Computed values

We ran PBEsol on HSE06 geometries on Mg on Al's site next to Y on Al's site in wurtzite AlN [P63mc] (charge +1, spin 1, about C1 symmetry, nucleus: Al with 4 N at 1.86 to 1.90 Å, 3.66 Å from the atom with the most spin) (remark: the isotropic part lacks core polarization) and found that its a_iso(²⁷Al) is -8.54 MHz and its ²⁷Al dipolar hyperfine coupling b (A∥ = a_iso + 2b) is 0.21 MHz.